Calculated properties

Sc2In2GaN5 (No. 71), (010) facet, 6.8 Å film
functional: optB88-vdW
E_vac − E_VBM: 4.4 eV

CrB-type YSi, In at the Si position (In_Si), 1 in 16
functional: DFT-HSE06
average DOS within approximately ±0.4 eV of the Fermi level: 0.433 states/eV per atom

WIr3 (No. 221)
functional: WC
theoretical energy gap: 0.0 eV

Pd8Al7Ga (No. 227), far pair
functional: DFT-HSE06
remark: doubtful: it includes the strain energy of another functional's geometry
defect–defect interaction energy (negative if attractive): 0.017 eV

NaBeSb (No. 194), (11-20) facet, 8.3 Å film
functional: DFT-r2SCAN
theoretical direct band gap: 1.641 eV

Pb2HgF6 (No. 71), (001) facet, 12.2 Å film
functional: HISS+SOC
electron affinity χ: 2.8 eV

Ca2Zn4InGa3 (No. 115), Sn at the In position (Sn_In), 1 in 4
functional: DFT-HSE06
remark: doubtful
substitution energy E_sub: 0.0 eV

Sc2Pt5Zn (No. 55), (100) facet, 13.9 Å film
functional: DFT-PBEsol
surface energy γ: 2.2 J/m^2

HfTi3P2 (I4mm)
functional: DFT-HSE06
average DOS within approximately ±0.2 eV of the Fermi level: 0.404 states/eV per atom

ScNbSi (No. 139)
functional: DFT-HSE06
remark: doubtful: it includes the strain energy of another functional's geometry
enthalpy of formation: -0.7 eV/atom

CsKNa2SeTe (No. 99)
functional: DFT-r2SCAN
bulk modulus B0: 18 GPa

FeNi6Ga (P4/mmm), neutral Ga vacancy, 32-atom cell, from the pure elements
functional: GAM
remark: doubtful: it includes the strain energy of another functional's geometry
defect formation enthalpy ΔHf: 3.7 eV

Ca6SnO8 (No. 225), S at the O position (S_O) (6-fold site), 1 in 16
functional: MACE-MPA-0 (machine-learned potential)
substitution energy E_sub: 3.6 eV

orthorhombic Ag3Sn, (100) facet, 9.6 Å film
functional: WC
remark: doubtful: it includes the strain energy of another functional's geometry
surface energy γ: 0.8 J/m^2

LN-type ZnTiO3, Pb at the Ti position (Pb_Ti), 1 in 8
functional: DFT (LDA)
remark: doubtful: it includes the strain energy of another functional's geometry
substitution energy E_sub: 7.2 eV

Sr3Ta4O12 (Im-3), neutral Sr vacancy, 38-atom cell
functional: DFT-r2SCAN
average DOS within approximately ±0.4 eV of the Fermi level: 0.146 states/eV per atom

Cs6GaBAs4 (C2)
functional: PET-OMat-S (machine-learned potential)
remark: doubtful: it relaxed to a cell whose proportions differ from the given one's by over 8%
enthalpy of formation: -0.4 eV/atom

Cu2HfSe3 (No. 11), 2D sheet, 2 layers
functional: rVV10
orientationally averaged effective hole mass (harmonic average): 0.558 m₀

Pd12AgSn3 (P4/mmm), neutral B interstitial, 32-atom cell, from the pure elements
functional: MS0
remark: doubtful: it includes the strain energy of another functional's geometry
defect formation enthalpy ΔHf: -0.7 eV

CoIn5 (I4/mcm), Ni substituting for Co, 1 in 4
functional: DFT-HSE06
substitution energy E_sub: -1.1 eV

SrRh4Si3 (P4/mmm), neutral Si vacancy (8-fold site), 32-atom cell, from the pure elements
functional: r2SCAN+D3(BJ)+SOC
remark: doubtful: it includes the strain energy of another functional's geometry
defect formation enthalpy ΔHf: 5.3 eV

Y2PdGa (No. 225), neutral Pd antisite on the Y site (Pd_Y), 32-atom cell, from the pure elements
functional: DFT-r2SCAN
defect formation enthalpy ΔHf: 1.1 eV

Cu3Si (No. 221), (111) facet, 6.2 Å film
functional: HSE03
theoretical energy gap: 0.0 eV

InAl2P2Sb (No. 44), (010) facet, 12.4 Å film
functional: r2SCAN+D3(BJ)-ATM
theoretical energy gap: 0.4 eV

InSe3 (No. 1), 2D sheet, 1 layer
functional: HISS
theoretical energy gap: 2.3 eV

Ti2SbTe2 (No. 166), 2D sheet, 2 layers
functional: DFT (LDA)
average DOS within approximately ±0.2 eV of the Fermi level: 0.631 states/eV per atom

ZrCo5 (F-43m), Cu substituting for Co (16-fold site), 1 in 20
functional: PBEsol+DMFT
maximum PM-phase persistent d-shell moment: 1.566 μ_B
maximum instantaneous local moment of a d shell: 1.848 μ_B

La2Rh2Ga (No. 64), (110) facet, 10.1 Å film
functional: SG4
electron work function: 3.0 eV

Hf2ZrS4Se2 (No. 156), Br at the Se position (Br_Se) (next to 3 Hf), 1 in 8
functional: HSE06+D3(BJ)
theoretical highest occupied to lowest unoccupied eigenvalue gap: 0.000 eV

KPtF6 (No. 166), (11-20) facet, 11.4 Å film
functional: DFT-HSE06
electron work function: 9.3 eV

Ti2NbC (C2/m), (110) surface, 10.3 Å film
functional: DFT-HSE06
remark: doubtful: it includes the strain energy of another functional's geometry
surface energy γ: 2.4 J/m^2

Hf2Te3SCl4 (No. 8)
functional: r2SCAN+D3(BJ)
theoretical density: 5.614 g/cc
average nearest-neighbour interatomic distance: 2.535 Å
unit cell dimension a: 6.485 Å
cell length b: 12.43 Å
cell length c: 7.254 Å
angle between the a and c axes of the conventional cell: 112.5 deg